Calculated properties

nitrogen dangling bond with two Si neighbours and one Ga neighbour plus an added H atom, near the interface of Si3N4 grown on the polar faces of Al0.25Ga0.75N, 1.1 Å into the amorphous Si3N4 from interface 1, the metal face, (0001), of Al0.25Ga0.75N against Si3N4 | HISS (remark: one site in one model; shallow levels aren't counted; a lower structure may be missing; the carrier is trapped on other atoms nearby) | stable charge with the Fermi level at the VBM of Al0.25Ga0.75N 1 e | stable charge with the Fermi level at the CBM of Al0.25Ga0.75N 0.00 e
N-on-O substitution close to the Al2O3/Al0.25Ga0.75N(0001) heterointerface, 4.5 Å into the amorphous Al2O3 from interface 2, the N face, (000-1), of Al0.25Ga0.75N against Al2O3, at a site bonded to 3 Al | HISS (remark: one site in one model; shallow levels aren't counted) | stable charge with the Fermi level at the VBM of Al0.25Ga0.75N 1 e | stable charge with the Fermi level at the CBM of Al0.25Ga0.75N -1 e
near-interface V_N, SiO2 on the polar faces of Al0.25Ga0.75N, 3.2 Å into the Al0.25Ga0.75N from interface 2, the N face, (000-1), of Al0.25Ga0.75N against SiO2, at a site bonded to 2 Al + 2 Ga | HISS (remark: one site in one model; shallow levels aren't counted; includes a wider rearrangement of the stack) | stable charge with the Fermi level at the VBM of Al0.25Ga0.75N 3 e | stable charge with the Fermi level at the CBM of Al0.25Ga0.75N -1 e